Computed values

We ran transition-state theory on optB88-vdW//r2SCAN+rVV10 on HfCl4 adsorbed on bare Cu(100) (1.01 nm² cell) (remark: not checked against measurements) and found that its Arrhenius activation energy of molecular desorption at 250 °C is 1.05 eV, its decadic logarithm of the molecular desorption rate constant in s⁻¹ at 150 °C is 4.5, its decadic logarithm of the molecular desorption rate constant in s⁻¹ at 250 °C is 6.9, its decadic logarithm of the molecular desorption rate constant in s⁻¹ at 350 °C is 8.5 and its decadic logarithm of the molecular desorption rate constant in s⁻¹ at 450 °C is 9.6.

When an N atom (bonded to 2 C and Hf, and to Hf of the surface; N-C 1.48 to 1.49 Å, N-Hf 2.35 Å, N-surface Hf 2.16 Å) of intact adsorbed Hf(NMe2)4 on F-terminated m-HfO₂(1̄11) (18.3 F nm⁻²) (coverage 0.76 per nm²) is calculated with r2SCAN+rVV10 (remark: the surface is metastable, as it has a lower form; a bond of the surface opens), the height relative to the topmost heavy atom of the surface before adsorption is 1.2 Å.

When the reaction CHCOH* → COH* + CH* on Rh(111) is calculated with rev-vdW-DF2 (remark: not checked against measurements), the reaction energy with each species adsorbed separately is -0.57 eV.

We ran HSE06 on V_O near the nitrided SiO₂/polar-face 4H-SiC interface (2.0 Å into the amorphous SiO2 from interface 1, the Si face, (0001), of 4H-SiC against nitrided SiO2, at a site bonded to 2 Si) (remark: one site in one model; this method missed its lab check) and found that its isotropic Si-29 hyperfine coupling constant of the atom with the largest spin density, charge state +1 is -1077.8 MHz.

When solid Ga2(C7H17N2O)2(Me)4 (C7H17N2O has SMILES CN(C)CC([O-])CN(C)C) (molecular crystal, space group P-1, 1 formula unit per primitive cell, hypothetical packing copied from the In analogue, an ordered model of a disordered crystal) is calculated with rev-vdW-DF2, the volumetric mass density is 1.349 g/cm^3.

When SnO₂ (space group P42/mnm) with 3.12% of the Sn atoms replaced by Nb (8.6×10²⁰ cm⁻³) (periodic array of neutral dopants, at the undoped r2SCAN lattice, no spin-orbit coupling) is calculated with r2SCAN (remark: not checked against measurements; its carriers are neither clearly free nor bound), the VBM energy of the doped crystal relative to the pristine VBM, after alignment at the host cores is -0.020 eV, the unfolded spectral weight of the valence band maximum is 99 %, the VBM weight on Nb is 0.0 %, the spin splitting at the top of the valence band (E_minority − E_majority) is -0.001 eV, the ΔE_CBM (doped minus undoped, host cores aligned) is 0.096 eV and the remaining spectral weight at the bottom of the conduction band is 96 %.

We ran PBE0-D3(BJ)//ωB97X-D3(BJ) on the gas-phase DEA reaction SiFBr₂ + e⁻ → SiBr₂⁻ + F (remark: not checked against measurements) and found that its thermochemical threshold at 0 K is 3.08 eV.

When the reaction O-H* + Hf(MeCp)2Me2 → O-Hf(MeCp)Me2* + MeCpH (Hf(MeCp)2Me2 = dimethylbis(methylcyclopentadienyl)hafnium) on amorphous Ta2O5 with 4.7 OH per nm² (1.27 nm² cell, gas at 10 Pa) is calculated with transition-state theory on r2SCAN+rVV10 (remark: this method missed its lab check on sticking probabilities; one patch of a glass that a learned potential made; the slab has a lower form; with estimated vibrations), the lg(r_net / s⁻¹) per site, competing pathways excluded, T = 150 °C is -2.4, the lg(r_net / s⁻¹) per site, competing pathways excluded, T = 250 °C is -1.2, the lg(r_net / s⁻¹) per site, competing pathways excluded, T = 350 °C is -1.4 and the lg(r_net / s⁻¹) per site, competing pathways excluded, T = 450 °C is -1.5.

We ran HSE06 on r2SCAN geometries on an O atom (bonded to 3 In; 2.37 Å from the defect) at interstitial H (charge -1; as a hydroxyl; nearest metals Ga at 2.3 Å, In at 2.5 Å, In at 2.5 Å, In at 2.8 Å and Ga at 2.9 Å) in a-InGaZnO (In:Ga:Zn = 3:1:1) (remark: such values missed their lab check; a learned potential made the glass; it may ionize in a larger cell; metals trap two of the electrons, and in HSE06 such forms are almost never as stable as charge +1; includes a lasting rearrangement of the glass) and found that its C_Q (e²qQ/h) of ¹⁷O is 5.94 MHz.

We ran ωB97M-V//ωB97X-D3(BJ) on gaseous Mo(NtBu)(NH2)2 (name: diamido(tert-butylimido)molybdenum) (remark: not checked against measurements; a ground state's spin is unsure) and found that its vertical ionization potential is 6.19 eV, its ionization energy (adiabatic) is 6.16 eV and its AEA is 0.77 eV.

We ran rev-vdW-DF2 on the reaction RuO(MeCp)* → Ru(MeCp)* + O* on Ru(0001) (remark: this method missed its lab check) and found that its reaction barrier measured from the adsorbed reactant is 0.16 eV.

When scission of surface-bound CoH(PF₃)₄ into surface-bound CoH(PF₃)₃ and PF₃ on the Co/Si termination of CoSi(100) is calculated with harmonic transition-state theory on r2SCAN+rVV10//rev-vdW-DF2 (remark: the same calculation in rev-vdW-DF2 missed its lab check on barriers; the energy of spin polarization is rev-vdW-DF2's; only an estimate, as no saddle converged; the slab's lower magnetic state isn't used), the log10(k_rev/s⁻¹) at 300 °C, per site at unit coverages is -16.8.

We ran PBEsol + Boltzmann transport with a constant mean free path on cubic perovskite NbSrO₃ (r2SCAN structure) (remark: the same calculation in r2SCAN missed its lab check) and found that its ordinary low-field Hall coefficient R_H at 295 K (negative for electrons) is -3.09 ×10⁻¹⁰ m³/C.

When HfCp2Me2 adsorbed on β-Si3N4(0001) with 6.0 F and 6.0 NH per nm² (coverage 0.67 per nm², intact) is calculated with rev-vdW-DF2//r2SCAN+rVV10 (remark: not checked against measurements; at best metastable, as a reacted form is lower in r2SCAN+rVV10), the adsorption energy (negative if bound) is -0.48 eV.

We ran HSE06 on the Mo interstitial (Moᵢ) in 4H-SiC (in its lowest form at each charge) (remark: not checked against measurements) and found that its defect level E(+1/0) − E_v, hydrostatic strain with ΔV/V₀ = -1.5% is 1.838 eV, its defect level E(+1/0) − E_v, hydrostatic strain with ΔV/V₀ = +1.5% is 1.857 eV, its ε(+1/0) − E_VBM at -2% biaxial (001) strain is 1.887 eV, its ε(+1/0) − E_VBM at +2% biaxial (001) strain is 1.657 eV, its (+1/0) charge transition level above the VBM at -1% strain under uniaxial stress along [100], most favorable defect orientation is 1.800 eV and its (+1/0) charge transition level above the VBM at +1% strain under uniaxial stress along [100], most favorable defect orientation is 1.789 eV.

When [In(C₆H₈N₃O₂)(H₂O)₃]²⁺ dissolved in water (octahedral, singlet, ligand bound by 1 amine N, 1 carboxyl O and 1 ring N, protonated at ring N; ligand, in any protonation state: L-histidinate) is calculated with B3LYP-D4/C-PCM with no outer waters, the O-H bond distance (most positive H) is 0.974 Å, the ZPE is 593.9 kJ/mol and the ligancy of In is 6.

When the gas-phase DEA reaction PI₃ + e⁻ → PI₂⁻ + I is calculated with B2GP-PLYP-D3(BJ)//ωB97X-D3(BJ) (remark: not checked against measurements), the thermochemical threshold at 0 K is -0.13 eV.

When the gas-phase reaction Ge(OMe)4 + H2S → Ge(OMe)3(SH) + MeOH is calculated with transition-state theory on ωB97M-V//PBE0-D3(BJ) (remark: not checked against measurements; the barrier from the reactants' complex may be much higher), the log10 k_eff (s⁻¹) per molecule at 100 Pa co-reactant pressure and 200 °C is -6.4, the log10 k_eff (s⁻¹) per molecule at 100 Pa co-reactant pressure and 300 °C is -4.8 and the log10 k_eff (s⁻¹) per molecule at 100 Pa co-reactant pressure and 400 °C is -3.7.

When Al replacing Sn (AlSn) in rutile SnO₂ (charge -1, no free-carrier scattering, 1e20 defects/cm³) is calculated with r2SCAN + T-matrix and Boltzmann transport (remark: this method missed its lab check on dopants that give free carriers; the defect's scattering is probably a little low), the mean phonon-defect scattering rate at 1.5 THz (force-constant perturbation only) is 0.40 ns⁻¹, the mean phonon-defect scattering rate at 2 THz (force-constant perturbation only) is 1.2 ns⁻¹, the mean phonon-defect scattering rate at 3 THz (force-constant perturbation only) is 8.8 ns⁻¹, the mean phonon-defect scattering rate at 4 THz (force-constant perturbation only) is 37 ns⁻¹, the mean phonon-defect scattering rate at 6 THz (force-constant perturbation only) is 44 ns⁻¹ and the mean phonon-defect scattering rate at 8 THz (force-constant perturbation only) is 96 ns⁻¹.

We ran HSE06//r2SCAN+rVV10 on the reaction 1/2 F2(g) → F(surface) on bare InP(110) following fluorine adsorption, 4.1 × 10¹⁴ cm⁻² F added (1.47 nm² cell) (remark: r2SCAN+rVV10 missed its lab check on metals; a rebuilt layer, which a real surface needn't reach) and found that its cumulative average reaction energy up to this coverage, starting from zero is -3.34 eV and its mean energy change of the reaction on going from 2.7 nm⁻² to this coverage is -3.38 eV.

We ran HSE06 on the Si-B pair (Siᵢ–B_Si) in diamond cubic Si [Fd3̄m] (charge 0, spin 1/2, about Cs symmetry, nucleus: Si with 1 B at 1.98 Å and 3 Si at 2.36 to 2.53 Å, part of the defect, 1.98 Å from the atom with the most spin) (remark: this charge is never the stable one; the isotropic part lacks core polarization) and found that its isotropic HFCC of ²⁹Si is -28.9 MHz and its axial spin-dipolar term b of the ²⁹Si A-tensor (A∥ = a_iso + 2b) is -11.8 MHz.

When a Zn atom (bonded to 3 O and 1 H; to 4 O without the defect; 1.73 Å from the defect) at an O vacancy holding one H (charge +1; as H on metal; the missing O was bonded to 4 Zn; nearest metals Zn at 2.1 Å, Zn at 2.3 Å, Zn at 2.4 Å, Zn at 2.6 Å and Zn at 3.3 Å) in a-InGaZnO (In:Ga:Zn = 1:1:4) is calculated with r2SCAN (remark: such values missed their lab check; a learned potential made the glass; includes a lasting rearrangement of the glass), the ⁶⁷Zn C_Q is -17.5 MHz and the electric field gradient asymmetry parameter is 0.51.

When an O atom (bonded to C and Si, and to Ti of the surface) of intact adsorbed SiMe3(OEt) on clean (100)-oriented TiN surface (coverage 0.86 per nm²) is calculated with r2SCAN on r2SCAN+rVV10 geometries (remark: the hole is probably overscreened in this small cell), the QTAIM charge of O in the presence of the core hole, including the hole's charge is -0.83 e and the core-hole-induced increase in the adsorbate's Bader electron count (overestimates CT) is 0.43.

When an In atom (bonded to 5 O; 3.82 Å from the defect) at an O vacancy holding one H (charge +1; as H on metal; the missing O was bonded to 4 In; nearest metals In at 1.8 Å, In at 2.6 Å, In at 2.6 Å, In at 3.6 Å and In at 3.6 Å) in amorphous In₂O₃ (a-In₂O₃) is calculated with r2SCAN (remark: not checked against measurements; a learned potential made the glass; includes a lasting rearrangement of the glass; without the cell's charged background, about 0.2 eV higher per unit of positive charge; with the core hole its sign may differ), the initial-state In 1s core-level shift (CLS) from the mean In binding energy in the defect-free film is 0.05 eV and the In 1s binding energy shift without final-state effects, relative to the same atom in the absence of the defect is -0.04 eV.

When an O vacancy near the interface of amorphous ZrO2 on amorphous SiO2 (0.3 Å into the amorphous ZrO2 from interface 1, total charge +2, reaction: H in the O vacancy + H on a nearby anion → the vacancy + H2) is calculated with r2SCAN + harmonic transition-state theory (remark: one path at one site in one model; the reactants have a lower arrangement; only H's modes are counted; no tunnelling; not checked against measurements), the H/D KIE for the forward step at 125 °C is 4.0 and the H/D KIE for the forward step at 400 °C is 2.5.

We ran B2GP-PLYP-D3(BJ)//ωB97X-D3(BJ) on gaseous RhF2Cl (name: chlorodifluororhodium) (remark: not checked against measurements) and found that its vertical ionization potential is 11.18 eV, its ionization energy (adiabatic) is 11.04 eV and its electron affinity (vertical) is 3.25 eV.

We ran HSE06+rVV10 on r2SCAN+rVV10 geometries on single Cu adatom on a free-standing pristine 1T-PtS₂ monolayer (where it lands, in a periodic sheet of 48 atoms) (remark: the spin state depends on the k-mesh) and found that its highest occupied molecular orbital (HOMO) energy with respect to the vacuum on the atom's side of the sheet is -5.27 eV and its E_LUMO vs. vacuum level on the side with the atom is -4.60 eV.

When Ti-doped polar orthorhombic HfO₂ (Pca2₁) with Ti on 12.5% of cation sites ((001) film at -2% biaxial strain, one quasi-random Hf28Ti4O64 cell) is calculated with r2SCAN+rVV10, the effective coordination number of titanium is 6.4, the mean bond distance of Ti to its bonded neighbours is 2.019 Å, the effective coordination number of hafnium is 6.8, the mean bond distance of Hf to its bonded neighbours is 2.111 Å, the effective coordination number of oxygen is 3.4 and the mean bond distance of O to its bonded neighbours is 2.095 Å.

We ran LDA on monoclinic (P21/c) HfO2 with Co on 9.38% of the cation sites and compensating vacancies on 4.69% of the O sites (stress-free, one quasi-random Hf29Co3O61 cell) (remark: the gap is narrow, which makes responses unsure) and found that its mean static dielectric constant at fixed strain is 16.8, its minimum principal static dielectric constant (clamped, constant strain) is 14.7, its second-largest principal static permittivity at constant strain is 17.5 and its maximum principal value of the clamped static dielectric tensor (constant strain) is 18.2.

We ran B2GP-PLYP-D3(BJ)//ωB97X-D3(BJ) on the gas-phase ion-pair formation e⁻ + ZrEt4 → ZrEt3⁺ (rearranged) + C2H5⁻ + e⁻ (remark: not checked against measurements) and found that its thermochemical threshold at 0 K is 8.21 eV.

We ran B2GP-PLYP-D3(BJ)//ωB97X-D3(BJ) on gaseous Ge(OH) (name: hydroxogermanium) (remark: not checked against measurements) and found that its vertical ionization potential is 7.08 eV, its ionization energy (adiabatic) is 6.82 eV, its electron affinity (vertical) is 0.42 eV, its AEA is 0.55 eV and its vertical electron detachment energy of the anion is 0.64 eV.

We ran LAK on r2SCAN geometries on a Zn atom (neighbours O at 1.91, 1.97, 2.04 and 2.41 Å; H at 1.81 Å; nearest metal Zn at 2.83 Å; 1.81 Å from the defect) at an O vacancy holding two H (charge +1; as two H on metals; the missing O was bonded to 1 In and 3 Zn; nearest metals In at 1.9 Å, Zn at 2.1 Å, Zn at 2.2 Å, Zn at 2.4 Å and In at 3.3 Å) in In-Zn-O in the amorphous phase (In:Zn at. ratio 1:3) (remark: a learned potential made the glass; the structure isn't a minimum in HSE06; this form is never the stable one in HSE06) and found that its site-projected s spin magnetisation (PAW sphere) is -0.012 electrons, its p-orbital spin population in the atom's PAW sphere is -0.002 electrons and its d-orbital spin population in the atom's PAW sphere is 0.064 electrons.